trigonal Li2SiF6 (lithium silicofluoride) (P321); r²SCAN+rVV10; conduction-band effective mass: 0.66 m_0
rhombohedral K3SbSe4 (potassium tetraselenoantimonate) (R3c); r²SCAN, without spin-orbit coupling, over all directions; conduction-band effective mass: 0.86 m_0
cubic Ge6SiO8 (F-43m); HSE06 with spin-orbit coupling where it matters, over all directions; conduction-band effective mass: 0.60 m_0
Cu2B2Se3S (C2); r²SCAN, without spin-orbit coupling, over all directions; conduction-band effective mass: 0.45 m_0
orthorhombic PrInO3 (praseodymium indate) (Pnma); HSE06 with spin-orbit coupling where it matters, over all directions (remark: without spin-orbit coupling); conduction-band effective mass: 0.40 m_0
hexagonal Ba4Nb2O9 (P63/m); HSE06 with spin-orbit coupling where it matters, over all directions; conduction-band effective mass: 1.11 m_0
cubic perovskite barium zirconium oxide; r²SCAN+rVV10; conduction-band effective mass: 0.55 m_0